DFT results

Q: What does r²SCAN give for mercury at the zinc position (Hg(Zn)) in tetragonal AuCu4Zn4 intermetallic (No. 139) (1/12 substitution)?
A: The near-Fermi-level density of states (DOS, window half-width ≈ 0.4 eV) is 0.279 states/eV per atom.

Q: What does LAK give for neutral zirconium on the bismuth site (Zr(Bi)) in hexagonal Hf3Zr3AlBi2 intermetallic (No. 189) (27-atom host supercell)?
A: The near-Fermi-level density of states (DOS, window half-width ≈ 0.4 eV) is 0.559 states/eV per atom.

Task: estimate the BEEF-vdW result for magnesium at the indium position (Mg(In)) in trigonal LaCuIn intermetallic (No. 157) (1/9 substitution).
Answer: near-Fermi-level density of states (DOS, window half-width ≈ 0.4 eV) 0.727 states/eV per atom

Q: What does r²SCAN give for Zr substituting for Ta in TaWCo9Cu (R3m) (1 in 4)?
A: The near-Fermi-level density of states (DOS, window half-width ≈ 0.4 eV) is 0.758 states/eV per atom, the spin polarization P close to the Fermi level is -61.71 %, the net μ_spin per cell is 39.73 μB and the maximum local spin moment is 1.648 μB.